First-principles data

According to ωB97M-V//ωB97X-D3(BJ), the gas-phase EI fragmentation pathway ClOF + e⁻ → ClO + F⁺ + 2e⁻ (remark: not checked against measurements) has a thermodynamic energy threshold E_thr at 0 K of 18.96 eV. At the CCSD(T)//ωB97X-D3(BJ) level, the gas-phase EI fragmentation pathway SbF2Br + e⁻ → SbF2 + Br⁺ + 2e⁻ (remark: not checked against measurements) shows a thermodynamic energy threshold E_thr at 0 K of 14.69 eV.